First-principles data

Compound	Space group	System	Method	Remark	Result
Ge7S3Se4	R3m	-	PET-OMAD-S (machine-learned potential)	-	C44 42.99 GPa; ν_H 0.253; longitudinal sound speed in the polycrystalline material 3.981 km s⁻¹; isotropic aggregate V_S 2.289 km s⁻¹; θ_D from elastic constants 274.6 K
Al3N2P	Imm2	(001) biaxial strain, ε = +0.8%	LDA	-	mean atomic volume 12.9 Å^3/atom
Mn3Si4	I4/mmm	-	HSE06	-	mean atomic volume 10.7 Å^3/atom
TiMo2Al9	Fmmm	-	PET-OMat-S (machine-learned potential)	without LO-TO splitting	highest phonon wavenumber at q = 0 (without LO–TO splitting) 400 cm^-1
Mg3AgGa2Al3	P-62m	-	vdW-DF3-opt1	-	mean atomic volume 18.2 Å^3/atom
LiFeSn2O6	R3	-	MACE-MPA-0 (machine-learned potential)	not the ground state	bulk modulus 130 GPa
ZrGeO4 (zirconium germanate)	Cmmm	+1.5% biaxial strain in (001), no Poisson relaxation	MACE-MPA-0 (machine-learned potential)	-	elastic strain energy 6.403 meV/atom; average in-plane stress (tensile positive) 5.703 GPa
MgZn4Te2Se3	Cm	-	rev-vdW-DF2	-	ΔH_f -0.67 eV per atom